Calculated properties

| Crystal | System | Functional | Remark | Result |
|---|---|---|---|---|
| interstitial F in amorphous Ga-Zn oxide (Ga:Zn = 1:2) | at a site where it rests at charge -1 as a fluoride ion, with F bonded to Zn at 2.05 Å, Zn at 2.05 Å, Zn at 2.09 Å, Zn at 2.44 Å, Fermi level at the conduction band minimum, against ½F2 | DD-PBE0 | a learned potential made the glass; not checked against measurements; one site in one model | formation energy of the defect in the -1 charge state -4.14 eV |
| C2H5 adsorbed on (0001)-oriented ruthenium after prior adsorption of 1.9 C₅H₅ groups per nm² | in-plane cell area 1.59 nm² | r2SCAN+rVV10//rev-vdW-DF2 | the same calculation in rev-vdW-DF2 missed its lab check on clean surfaces | formation energy relative to CH4(g) and H2(g) 0.97 eV |
| Ir(EtCp) adsorbed on Ir(100) | - | optB88-vdW//rev-vdW-DF2 | the same calculation in rev-vdW-DF2 missed its lab check | E_form (ref. Ir(s), CH4(g), H2(g)) 4.72 eV |
| Si substituting for Al near the a-Al2O3/a-SiO2 interface | 4.9 Å into the amorphous Al2O3 from interface 2, at a site bonded to 5 O, Fermi level at the VBM of amorphous Al2O3, against Si and fcc Al | HISS | one site in one model; includes a wider rearrangement of the stack; a hybrid's energy for a metal is a doubtful reference; not checked against measurements | formation energy, charge state +1 -2.15 eV; formation energy, charge state 0 3.81 eV |
| CH2CCHNH on Al/Cu-terminated θ-CuAl2(101) | - | optB88-vdW//rev-vdW-DF2 | the same calculation in rev-vdW-DF2 missed its lab check | energy of formation from CH4(g), NH3(g) and H2(g) 2.98 eV |
| hydrogen interstitial (H_i) in the vicinity of the Si(001)–SiO2 interface (structural model 2) | 1.2 Å into the Si from interface 1, bonded to 2 Si at charge +1, bonded to 1 O at charge -1, Fermi level at the VBM of Si, against H2 molecules | HISS | one site in one model; the H stays a proton, with its electrons on the stack's own atoms; not checked against measurements | formation energy, charge state -1 1.93 eV |
| SiIN(C(CH3)(NCH(CH3)2))(CH(CH3)2) adsorbed on Ni/Si-terminated NiSi(010) (axes b < a < c) | - | r2SCAN+rVV10//rev-vdW-DF2 | the same calculation in rev-vdW-DF2 missed its lab check | formation energy, gas references CH4, NH3, SiH4, HI and H2 3.91 eV |
| SiH2I on CH2CHCH2-precovered (2.9 nm⁻²) Ni-terminated δ-Ni2Si(100), b<a<c | in-plane cell area 1.05 nm² | rev-vdW-DF2 | this method missed its lab check on clean surfaces | energy of formation from SiH4(g), HI(g) and H2(g) -1.89 eV |
| Cl-for-O substitution in amorphous Ga-Zn oxide with 2 Ga to every 1 Zn | relative to half a molecule each of Cl2 and O2, electron chemical potential at the CBM, O site with original nearest neighbours Ga at 1.82, 1.84 Å and Zn at 1.95 Å | HISS | a learned potential made the glass; not checked against measurements; one site in one model | formation energy of the defect in the +1 charge state 2.94 eV |
| interstitial chlorine in amorphous indium gallium zinc oxide (In:Ga:Zn = 2:1:1) | at a site where it rests at charge -1 as a chloride ion, with Cl bonded to Ga at 2.49 Å, In at 2.68 Å, In at 2.74 Å, In at 2.93 Å, Fermi level at the conduction band minimum, against ½Cl2 | HSE06 (relaxed in HSE06) | a learned potential made the glass; not checked against measurements; one site in one model; includes a lasting rearrangement of the glass | formation energy of the defect in the -1 charge state -0.31 eV |
| O vacancy near the interface of amorphous SiO2 on single-layer MoS2 | SiO2 (amorphous), 6.5 Å in from interface 2, site with silicon coordination 2, μe at the valence band top of MoS2 (monolayer), energy referred to O2 molecules | r2SCAN+rVV10 | one site in one model; a nearby site is lower; a lower state of another sort isn't counted; not converged with the cell's size; not checked against measurements | formation energy, charge state +1 7.83 eV |
| interstitial Cl near the a-HfO2/a-In3GaZn2O8 interface | 0.3 Å into the amorphous In3GaZn2O8 from interface 2, bonded to 1 O + 1 Zn at charge +1, bonded to 2 Hf + 1 Zn at charge -1, Fermi level at the VBM of amorphous In3GaZn2O8, against Cl2 molecules | hybrid DFT (HSE06) | one site in one model; includes a wider rearrangement of the stack; the defect moves or rebonds away from this site; not converged with the cell's size; not checked against measurements | formation energy, charge state -1 3.83 eV |
| an O vacancy near the interface of SiO2 on the polar faces of Al0.25Ga0.75N | 1.8 Å into the amorphous SiO2 from interface 2, the N face, (000-1), of Al0.25Ga0.75N against SiO2, at a site bonded to 1 Ga + 1 Si, Fermi level at the VBM of Al0.25Ga0.75N, against O2 molecules | HISS | one site in one model; the defect moves or rebonds away from this site; not converged with the cell's size; not checked against measurements | formation energy, charge state +2 -0.92 eV; formation energy, charge state +1 2.60 eV |
| CH3C(C)CH2 adsorbed on Al/Ru-terminated RuAl(110) | - | r2SCAN+rVV10//rev-vdW-DF2 | the same calculation in rev-vdW-DF2 missed its lab check; the slab's lower magnetic state isn't used | formation energy relative to CH4(g) and H2(g) 3.35 eV |
| near-interface H interstitial in Al2O3/Ge(001) | 0.7 Å into the amorphous Al2O3 from interface 1, the upper (001) face of Ge against Al2O3, bonded to 1 O at charge +1, bonded to 1 O at charge -1, Fermi level at the VBM of Ge, against H2 molecules | HISS | one site in one model; includes a wider rearrangement of the stack; the H stays a proton, with its electrons on the stack's own atoms; not checked against measurements | formation energy, charge state 0 0.18 eV |
| Si substituting for Hf near the a-HfO2/a-InGaZn4O7 interface | 1.0 Å into the amorphous HfO2 from interface 1, at a site bonded to 7 O, Fermi level at the VBM of amorphous InGaZn4O7, against Si and hcp Hf | DFT (r2SCAN) | one site in one model; includes a wider rearrangement of the stack; not checked against measurements | formation energy, charge state 0 2.52 eV |
| interstitial O near the a-ZrO2/a-Al2O3 interface | in a-Al2O3, 4.9 Å from interface 1, nearest neighbours 2 Al + 1 O (q = +2) and 4 Al (q = -2), EF at the top of the a-ZrO2 valence band, vs. O2 molecules | hybrid DFT (HSE06) | one site in one model; includes a wider rearrangement of the stack; not converged with the cell's size; not checked against measurements | formation energy, charge state -1 3.26 eV |
| MoHCp2Cl adsorbed on Mo(110) | - | optB88-vdW//rev-vdW-DF2 | the same calculation in rev-vdW-DF2 missed its lab check; an adsorbate's ring lies on the surface, and has nearly left its metal; some starts fell apart, so it may be short-lived | ΔE_form (ref. Mo(s), CH4(g), HCl(g), H2(g)) 5.93 eV |
| HCO on F-precovered Rh(111) (11.9 F/nm²) | in-plane cell area 1.01 nm² | RPBE//rev-vdW-DF2 | the same calculation in rev-vdW-DF2 missed its lab check on clean surfaces; an adsorbed state may be short-lived | energy of formation from CH4(g), H2O(g) and H2(g) 3.01 eV; change in E_ads with respect to the pristine surface (positive = less strongly bound) 1.10 eV |
| La on Hf's site near the interface of monoclinic HfO2(001) on amorphous SiO2 | 0.9 Å into the monoclinic HfO2 from interface 2, at a site bonded to 7 O, Fermi level at the VBM of monoclinic HfO2, against double hcp La and hcp Hf | HISS | one site in one model; a hybrid's energy for a metal is a doubtful reference; not checked against measurements | formation energy, charge state +1 0.83 eV; formation energy, charge state 0 2.84 eV; formation energy, charge state -1 4.88 eV |
| HCO adsorbed on Al-terminated D023-ZrAl3(110) | - | rev-vdW-DF2 | this method missed its lab check | energy of formation from CH4(g), H2O(g) and H2(g) 1.12 eV |
| an O vacancy holding one H in amorphous In-Ga-Sn oxide (In:Ga:Sn = 1:1:1) | mean over sites, Fermi level at the conduction band minimum, against ½O2 and ½H2 | hybrid DFT (HSE06) | a learned potential made the glass; not checked against measurements; some of its traps are shallow in r2SCAN, and may ionise in a larger cell; at some sites another trap is over 1 eV lower | formation energy of the defect in the -1 charge state 4.77 eV |
| SiH2CH3 adsorbed on Si-terminated IrSi(011) (axes b < a < c) carrying 5.1 preadsorbed F per nm² | in-plane cell area 1.57 nm² | rev-vdW-DF2 | this method missed its lab check on clean surfaces | energy of formation from CH4(g), SiH4(g) and H2(g) -1.52 eV; change in E_ads with respect to the pristine surface (positive = less strongly bound) -0.19 eV |
| Al(CH3)2 adsorbed on Al/Sc-terminated Al3Sc(111) precovered with 3.0 (Cp) per nm² | 2.03 nm² cell | r2SCAN+rVV10//rev-vdW-DF2 | the same calculation in rev-vdW-DF2 missed its lab check on clean surfaces; the surface itself rearranges; may include a further rebuilding of the surface | E_form (ref. Al(s), CH4(g), H2(g)) 0.64 eV |